Computed values

According to r2SCAN+rVV10, AlCl3 adsorbed on a full inhibitor layer of aniline (bound by aniline → C6H6N* + ½ H2; 2.7 per nm²), less one molecule per cell, on bare W(110) (1.48 nm² cell) (remark: not checked against measurements) has an energy change on adsorption of the intact molecule (negative if bound) of -3.33 eV.

According to HSE06-D3(BJ)//r2SCAN+rVV10, the reaction RuCpEt(CO)2 → Ru(C5H5)Et(CO)* + CO (RuCpEt(CO)2 = dicarbonyl(cyclopentadienyl)(ethyl)ruthenium) at a full inhibitor layer of bis(dimethylamino)dimethylsilane (bound by SiMe2(NMe2)2 + H* → SiC4H12N* + C2H7N; 2.1 per nm²), less one molecule per cell, on non-crystalline SiO$_2$ with 4.1 surface OH groups per square nanometer (1.45 nm² periodic slab model) (remark: not checked against measurements; a product has no bond to the surface, and might desorb; one patch of a glass that a learned potential made; the reference layer relaxed to a lower form; the slab has a lower form) has an E(adsorbed products) − E(separated reactants) of 1.35 eV and a net reaction energy with reactants and products at infinite separation of 1.82 eV.

At the transition-state theory on rev-vdW-DF2//r2SCAN+rVV10 level, (1,3-cyclohexadiene)(p-cymene)ruthenium adsorbed on native oxide of molybdenum, modeled as amorphous MoO$_3$ with 4.1 OH per nm² (10 Pa gas pressure, 1.46 nm² cell) (remark: not checked against measurements; one patch of a glass that a learned potential made) shows a log10 of the equilibrium fractional coverage by the intact molecule at 250 °C, ignoring reactions of -1.1.

According to r2SCAN+rVV10, the reaction MoO2(acac)2 → MoO2(acac)* + acac* (MoO2(acac)2 = bis(acetylacetonato)dioxomolybdenum) on monoclinic ZrO$_2$($\bar{1}$11), hydroxylated (4.5 bridging OH per nm²) (1.33 nm² periodic slab model) (remark: not checked against measurements; other bonds change too) has an annealed-surface reaction energy, separated reactants to adsorbed products of -3.15 eV.

At the transition-state theory on optB88-vdW//r2SCAN+rVV10 level, the reaction HfCl4 → HfCl3* + Cl* at a full inhibitor layer of 1,2,4-triazole (bound by triazole + OH* → C2H2N3* + H2O; 4.2 per nm²), less one molecule per cell, on amorphous HfO2 with 6.7 OH per nm² (1.19 nm² cell, gas at 10 Pa) (remark: not checked against measurements; an unconfirmed saddle; one patch of a glass that a learned potential made; the product can fall back, so it assumes a further step that takes 1 s; with estimated vibrations) shows a log10 of net reaction events per site per second at 150 °C, disregarding competing reactions of -0.5, a log10 of net reaction events per site per second at 250 °C, disregarding competing reactions of -0.5 and a log10 of net reaction events per site per second at 350 °C, disregarding competing reactions of -2.3.

At the RPBE//r2SCAN+rVV10 level, the reaction O-H* + Mo(NtBu)2(NMe2)2 → O-Mo(NtBu)2(NMe2)* + HNMe2 (with further changes of bonds; Mo(NtBu)2(NMe2)2 = bis(tert-butylimido)bis(dimethylamido)molybdenum) on TiN(111) ending in a complete oxygen layer at the would-be nitrogen sites, with every third O atom bonded to H (1.62 nm² periodic slab model) (remark: not checked against measurements; a structure isn't fully relaxed; other bonds change too) shows an E(adsorbed products) − E(separated reactants) of 0.36 eV and a reaction energy for desorption of the gaseous product of -0.60 eV.

At the r2SCAN+rVV10 level, the reaction [C4H9S]* + CCTBA → [C4H9S]Co2(CO)5(C6H10)* + CO (CCTBA = dicobalt hexacarbonyl tert-butylacetylene) at a full inhibitor layer of butanethiol (bound by BuSH → C4H9S* + ½ H2; 5.7 per nm²) on bare Ru(0001) slab (1.57 nm² periodic slab model) (remark: not checked against measurements; from a constrained structure, not a true saddle) shows a saddle-point energy relative to the isolated reactants of 6.79 eV and an activation barrier from the adsorbed state of 7.46 eV.

At the transition-state theory on rev-vdW-DF2//r2SCAN+rVV10 level, the reaction C4H10O3P* + H2 → BuPO3H2 + H* at a full inhibitor layer of butylphosphonic acid (bound by BuPO3H2 → PC4H10O3* + ½ H2; 5.9 per nm²) on bare Mo(110) slab (10 Pa gas pressure, 1.54 nm² cell) (remark: r2SCAN+rVV10 missed its lab check on layers' densities and losses; a higher saddle may lie on the way; a lower path may exist; other bonds change too; the loss may only thin the layer) shows a log10 of net reaction events per site per second at 150 °C, disregarding competing reactions of -10.9, a log10 of net reaction events per site per second at 250 °C, disregarding competing reactions of -8.2, a log10 of net reaction events per site per second at 350 °C, disregarding competing reactions of -6.4 and a log10 of net reaction events per site per second at 450 °C, disregarding competing reactions of -5.1.

According to rev-vdW-DF2//r2SCAN+rVV10, the reaction O-H* + Si3H8 → O-SiH(SiH3)2* + H2 on non-crystalline Al$_2$O$_3$ with 7.2 surface OH groups per square nanometer (1.11 nm² periodic slab model) (remark: r2SCAN+rVV10 missed its lab check on barriers; a higher saddle may lie on the way; an unconfirmed saddle; one patch of a glass that a learned potential made; other bonds change too; the slab has a lower form) has a saddle-point energy relative to the isolated reactants of 0.43 eV.

According to r2SCAN+rVV10, the reaction [C8H20NSi]* + Ru(EtCp)2 → EtCp* + [C8H20NSi]Ru(EtCp)* (Ru(EtCp)2 = bis(ethylcyclopentadienyl)ruthenium) at a full inhibitor layer of butyl(dimethylamino)dimethylsilane (bound by SiMe2(nBu)(NMe2) → SiC8H20N* + ½ H2; 1.3 per nm²) on bare Cu(111) (1.48 nm² cell) (remark: an unconfirmed saddle) has a reacting Ru–N bond distance at the saddle point of 3.30 angstrom, a smallest of 5 reacting Ru–C interatomic distances at the saddle point of 2.20 angstrom, a longest of 5 reacting Ru–C distances in the TS geometry of 2.93 angstrom and a reacting C–Cu bond distance at the saddle point of 2.96 angstrom.

According to rev-vdW-DF2//r2SCAN+rVV10, the reaction O-H* + Ru(dmbd)(CO)3 → O-Ru(CO)3(dmbd·H)* (Ru(dmbd)(CO)3 = tricarbonyl(2,3-dimethylbutadiene)ruthenium) on amorphous Si$_2$N$_2$O with surface coverages of 1.7 nm⁻² for NH$_2$, 3.4 nm⁻² for OH and 3.4 nm⁻² for NH (1.18 nm² periodic slab model) (remark: not checked against measurements; its edge-sharing tetrahedra may be unusually reactive; one patch of a glass that a learned potential made; the slab has a lower form) has an annealed-surface reaction energy, separated reactants to adsorbed products of -0.17 eV.

According to optB88-vdW//r2SCAN+rVV10, the reaction Ta(NMe2)5 → Ta(NMe2)4* + NMe2* (Ta(NMe2)5 = pentakis(dimethylamido)tantalum) at a full inhibitor layer of aniline (bound by aniline → C6H6N* + ½ H2; 3.9 per nm²) on bare TaN(100) (cubic, distorted) (1.54 nm² periodic slab model) (remark: not checked against measurements; a structure isn't fully relaxed; from a constrained structure, not a true saddle; its electronic state is in doubt; the ideal slab's distortion is peculiar to this cell) has a saddle-point energy relative to the isolated reactants of 5.74 eV, an activation barrier from the adsorbed state of 6.65 eV and an E$_{TS}$(inhibited) − E$_{TS}$(uninhibited), each at its best site of 8.08 eV.

According to transition-state theory on r2SCAN+rVV10, the reaction RuCpEt(CO)2 → Ru(C5H5)(CO)2* + Et* (RuCpEt(CO)2 = dicarbonyl(cyclopentadienyl)(ethyl)ruthenium) on bare Co(0001) slab (10 Pa gas pressure, 0.84 nm² cell) (remark: this method missed its lab check on sticking probabilities; a lower path may exist; a structure isn't fully relaxed; with estimated vibrations) has a log10 of net reaction events per site per second at 150 °C, disregarding competing reactions of 4.0, a log10 of net reaction events per site per second at 250 °C, disregarding competing reactions of 4.2, a log10 of net reaction events per site per second at 350 °C, disregarding competing reactions of 4.1 and a log10 of net reaction events per site per second at 450 °C, disregarding competing reactions of 4.1.

At the r2SCAN+rVV10 level, the reaction Ru(tmm)(CO)3 → C7H5O3Ru* + H* (by C-H scission; Ru(tmm)(CO)3 = tricarbonyl(trimethylenemethane)ruthenium) on bare W-terminated WC(0001) (0.88 nm² periodic slab model) (remark: this method missed its lab check on barriers) shows a saddle-point energy relative to the isolated reactants of -5.68 eV.

According to transition-state theory on optB88-vdW//r2SCAN+rVV10, the reaction C2H5O* → C2H4 + OH* at a full inhibitor layer of ethanol (bound by EtOH + OH* → C2H5O* + H2O; 5.7 per nm²) on native cobalt oxide, modelled as wurtzite CoO(0001) with 5.7 bridging OH/nm² (1.40 nm² periodic slab model) (remark: r2SCAN+rVV10 missed its lab check on layers' densities and losses; the initial surface has a lower form; the loss may only thin the layer; the reference surface relaxed to a lower form; this method nearly closes the oxide's gap; with estimated vibrations) has a log10 of net reaction events per site per second at 150 °C, disregarding competing reactions of -9.5, a log10 of net reaction events per site per second at 250 °C, disregarding competing reactions of -5.1, a log10 of net reaction events per site per second at 350 °C, disregarding competing reactions of -2.1 and a log10 of net reaction events per site per second at 450 °C, disregarding competing reactions of 0.0.

According to transition-state theory on HSE06-D3(BJ)//r2SCAN+rVV10, the reaction N-H* + Mn(EtCp)2 → N-Mn(EtCp)* + EtCpH (Mn(EtCp)2 = bis(ethylcyclopentadienyl)manganese) on amorphous Si$_3$N$_4$ film surface with NH$_2$ and NH site densities of 4.3 and 4.3 nm⁻², respectively (10 Pa gas pressure, 1.16 nm² cell) (remark: not checked against measurements; includes a change of spin, on which the methods differ by about 1 eV; its edge-sharing tetrahedra may be unusually reactive; one patch of a glass that a learned potential made; the slab has a lower form) has an Arrhenius activation energy for desorption of the gaseous product at 250 °C of 0.80 eV.